Computed values

Calculations on a Ga atom (with a share of the trapped electrons; neighbours O at 1.90, 1.90 and 1.91 Å; nearest metal Zn at 2.49 Å; 1.42 Å from the defect) at an O vacancy (charge 0; the missing O was bonded to 2 Ga and 2 Zn; nearest metals Ga at 1.4 Å, Zn at 1.6 Å, Zn at 2.3 Å, Ga at 2.4 Å and Zn at 3.5 Å) in amorphous InGaZnO4 with r2SCAN ΔSCF (remark: not checked against measurements; a learned potential made the glass) yield a Ga 2p XPS binding energy shift vs. the mean over Ga atoms in the defect-free film of -0.36 eV.